Computed values

| Compound | Space group | Method | Volume [Å³ per atom] |
|---|---|---|---|
| BAlIn2Sb2As2 | Amm2 | GGA-PBEsol | 25.6 |
| collapsed tetragonal CaFe₂As₂ | - | GGA-PBEsol | 15.8 |